crystal  space group  method  result
ordered Mg2Sn0.5Si0.5  P4/mmm  r²SCAN shifted to the HSE06 gap  refractive index perpendicular to the c axis at 589 nm 5.12; real part of the refractive index for E ∥ c at 589 nm 5.32
Ir2Na2PtS6  C2/m  r²SCAN shifted to the HSE06 gap  refractive index at 589 nm nearly normal to the ab plane 3.08; refractive index along the b axis at 589 nm 4.09; n (λ = 589 nm, E at 5° to a) 4.17
Li2TeO3  C2/c  r²SCAN+rVV10 shifted to the HSE06 gap  principal refractive index at 589 nm (axis inclined 28° to c) 1.77; refractive index along the b axis at 589 nm 1.92; n (λ = 589 nm, E at 22° to a) 1.93
BrOSb  C2/m  r²SCAN+rVV10 shifted to the HSE06 gap  principal refractive index at 589 nm (axis inclined 24° to c) 2.09; refractive index along the b axis at 589 nm 2.53; n (λ = 589 nm, E at 11° to a) 2.82